{"formula": "amorphous ternary oxide containing indium and gallium in a mole ratio of 1 to 2", "case": "O atom (neighbours Ga at 1.88 Å (which has 3 O), Ga at 1.88 Å (4 O), Ga at 1.92 Å (4 O); 2.52 Å from the defect) at an O vacancy holding one H (charge -1; as H on metal; the missing O was bonded to 3 Ga; nearest metals Ga at 1.6 Å, Ga at 2.1 Å, Ga at 2.9 Å, In at 3.1 Å and In at 3.4 Å)", "xc": "HSE06 ΔSCF on r²SCAN geometries", "remark": "not checked against measurements; a learned potential made the glass; metals trap two of the electrons, and in HSE06 such forms are almost never as stable as charge +1; includes a lasting rearrangement of the glass; without the cell's charged background, about 0.2 eV higher per unit of positive charge", "oxygen 1s core-level binding energy minus its mean value in the film without defects [eV]": 0.53}
{"formula": "amorphous phase of In-Ga-Zn-O with 1:2:1 cation stoichiometry", "case": "O atom (neighbours Ga at 1.85 Å (which has 4 O), Ga at 1.95 Å (4 O), Ga at 1.97 Å (4 O); 2.09 Å from the defect) at an O vacancy (charge +2; the missing O was bonded to 2 Ga and 1 Zn; nearest metals Ga at 1.9 Å, Zn at 2.3 Å, Ga at 2.6 Å, Zn at 3.2 Å and Zn at 3.2 Å)", "xc": "r²SCAN ΔSCF", "remark": "not checked against measurements; a learned potential made the glass; without the cell's charged background, about 0.2 eV higher per unit of positive charge", "oxygen 1s core-level binding energy minus its mean value in the film without defects [eV]": 1.01}
{"formula": "SiO2-covered GaN(1-100)", "case": "O atom (bonded to 3 Si at 1.78 to 1.82 Å; 4.5 Å from the defect's centre; 5.6 Å into the amorphous SiO2 from the interface) at an O vacancy (charge +2; 4.3 Å into the amorphous SiO2 from the interface) in a stack", "xc": "HSE06 ΔSCF", "remark": "atoms' shifts narrowly missed their lab check; one small model of the interface; not converged with the cell's size", "ΔEB(O 1s) relative to the same atom in the defect-free system [eV]": 3.01}
{"formula": "amorphous Ga-Zn oxide (Ga:Zn = 1:2)", "case": "O atom (neighbours Ga at 1.83 Å (which has 4 O), Ga at 1.89 Å (3 O), Zn at 1.98 Å (4 O); 2.81 Å from the defect) at interstitial H (charge -1; as H on metal; nearest metals Ga at 1.6 Å, Zn at 2.9 Å, Zn at 3.1 Å, Ga at 3.2 Å and Zn at 3.4 Å)", "xc": "LAK ΔSCF on r²SCAN geometries", "remark": "not checked against measurements; a learned potential made the glass; usually not the lowest form at this charge; without the cell's charged background, about 0.2 eV higher per unit of positive charge", "oxygen 1s core-level binding energy minus its mean value in the film without defects [eV]": 0.10}
{"formula": "Al2O3 on (0001)-oriented SiC (4H polytype)", "case": "O atom (bonded to 3 Al at 1.79 to 1.96 Å; 4.8 Å from the defect's centre; 4.0 Å into the amorphous Al2O3 from the interface at the C face (000-1) of 4H-SiC) at an O vacancy (charge -2; 1.8 Å into the amorphous Al2O3 from the interface at the C face (000-1) of 4H-SiC) in a stack", "xc": "r²SCAN ΔSCF on HSE06 geometries", "remark": "atoms' shifts narrowly missed their lab check; one small model of the interface", "O 1s BE shift (reference: mean peak position inside the amorphous Al2O3, defect absent) [eV]": -0.61}
{"formula": "amorphous ternary oxide containing indium and zinc in a mole ratio of 2 to 1", "case": "O atom (neighbours Zn at 1.97 Å (which has 4 O), In at 2.15 Å (4 O), In at 2.22 Å (6 O), In at 2.34 Å (6 O); 2.69 Å from the defect) at an O vacancy (charge +2; the missing O was bonded to 3 In; nearest metals In at 2.0 Å, In at 2.5 Å, In at 3.4 Å, In at 3.5 Å and In at 3.7 Å)", "xc": "HSE06 ΔSCF on r²SCAN geometries", "remark": "not checked against measurements; a learned potential made the glass; without the cell's charged background, about 0.2 eV higher per unit of positive charge", "oxygen 1s core-level binding energy minus its mean value in the film without defects [eV]": 0.35}
{"formula": "monoclinic HfO2", "sg": "P21/c", "case": "La on Hf's site next to Zr on Hf's site, charge -1, atom: O with 1 Zr at 1.97 Å, 1 Hf at 2.07 Å and 1 La at 2.26 Å, 2.0 Å from the defect", "xc": "r²SCAN ΔSCF", "remark": "such values missed their lab check", "O 1s core-level shift relative to the same site in the perfect crystal [eV]": -0.59, "O 1s BE shift referenced to the mean over O sites in the pristine host [eV]": -0.83, "initial-state contribution to the O 1s core-level shift relative to the same site in the perfect crystal [eV]": -0.52, "final-state term of the O 1s CLS (referenced to the equivalent site in the defect-free bulk) [eV]": -0.07}
{"formula": "clean hexagonal La2O3(0001)", "case": "O atom (in OH; bonded to H, and to 3 La of the surface; donating an H bond to O) of reacted H2O2 (split into 2 × OH (on La)), coverage 0.83 per nm²", "xc": "PBEsol ΔSCF on r²SCAN+rVV10 geometries", "remark": "not checked against measurements; other products may be lower; a little less sure, as it converged slowly", "O 1s core-level shift with respect to O bound to H and another O in gaseous H2O2 [eV]": -5.75}